Crystal; Symmetry; Theory; vib. free energy (50 K) [meV/atom]; vib. free energy (100 K) [meV/atom]; vib. free energy (200 K) [meV/atom]; vib. free energy (298 K) [meV/atom]; vib. free energy (600 K) [meV/atom]; vib. free energy (1000 K) [meV/atom]
Sn2 Y1 Zn1; P4/nmm, tetragonal; DFT-r2SCAN; 20; 13; -15; -54; -220; -499
Ba4 Hf3 O10; I4/mmm, tetragonal; DFT-r2SCAN; 50; 47; 33; 9; -101; -305
Mn1 O4 Ta1; P-1, triclinic; r2SCAN+U; 71; 70; 62; 47; -33; -195
Ba3 Ge1 Mg1 N4; Pnna, orthorhombic; DFT-r2SCAN; 51; 47; 32; 8; -103; -309
Na2UTeO7; Ama2; DFT-r2SCAN; 62; 60; 49; 30; -65; -247
FeTaO4; Pbcn; r2SCAN+U; 69; 68; 60; 44; -38; -202
S; P3221; r2SCAN+rVV10; 43; 38; 20; -8; -133; -357
ordered Ba0.5Ca0.5CoF4; P-1, triclinic; r2SCAN+U; 44; 41; 27; 4; -109; -317
Ag5 Ba1; P6/mmm, hexagonal; DFT-r2SCAN; 15; 7; -25; -69; -249; -547
Cr1 Cu1 Hf1 S4; Imma, orthorhombic; DFT-r2SCAN; 41; 38; 23; -2; -118; -332
Cr1 O4 W1; Cmmm, orthorhombic; r2SCAN+U; 76; 75; 68; 55; -19; -171
O4 P1 Zr1; Cm, monoclinic; DFT-r2SCAN; 85; 83; 76; 62; -14; -168
LaOTeSe2; P4/nmm; DFT-r2SCAN; 30; 25; 2; -31; -174; -424
B1 Be2 F2 O3 Tl1; R32, rhombohedral; DFT-r2SCAN; 95; 92; 80; 63; -21; -182
rubidium hexachloroplumbate (Rb2PbCl6); Fm-3m, cubic; r2SCAN+rVV10; 21; 13; -16; -56; -224; -506
Ca1 Mo1 O5 Si1; C2/c, monoclinic; r2SCAN+U; 77; 76; 68; 53; -27; -186
LaCo2As2; I4/mmm; DFT-r2SCAN; 31; 27; 8; -22; -156; -393
Ir1 Sc2; Fd-3m, cubic; DFT-r2SCAN; 29; 24; 4; -28; -168; -414
Ce1 La3 Na4 S8; R-3m, rhombohedral; r2SCAN+rVV10; 30; 27; 8; -21; -155; -392
LiMgAsO4; Pnma; DFT-r2SCAN; 76; 75; 68; 54; -23; -179
B6 Ba2 O12 Sr1; R-3c, rhombohedral; DFT-r2SCAN; 105; 103; 93; 78; 1; -150
B2 Ca2 O6 Zn1; C2/m, monoclinic; DFT-r2SCAN; 88; 86; 78; 63; -17; -173
Cu2 S1 Se1 Te1 Zr1; C2/m, monoclinic; DFT-r2SCAN; 29; 24; 3; -29; -170; -416
Ca2 O8 W3; Cm, monoclinic; r2SCAN+U; 69; 68; 60; 45; -37; -200